DFT results

orthorhombic ZnSnN₂ (Pna2₁) | hybrid DFT (HSE06) | calculated direct gap Eg^dir: 1.41 eV | crystal density: 6.55 g cm⁻³ | signed distance to the hull of all other phases (positive above): 26 meV per atom
orthorhombic Al1 Cu3 (Pmmn) | r2SCAN, from the Fermi surface | mean intraband plasma frequency: 8.05 eV